Computed values

| crystal | space group | system | theory | calculated smallest direct gap [eV] | observed |
|---|---|---|---|---|---|
| Pb3ZrHf2O9 | No. 8 | - | DFT (PBEsol) | 2.960 | - |
| Cu2ScAlSe4 | No. 121 | - | Hartree-Fock | 9.117 | - |
| BaAl4O7 | No. 15 | +3.6% uniaxial strain along [001] | DD-r²SCANH | 7.504 | - |
| Sc2O3 | No. 61 | - | Hartree-Fock | 15.26 | Sc2O3 (cubic, Ia-3): band gap 6.0 eV |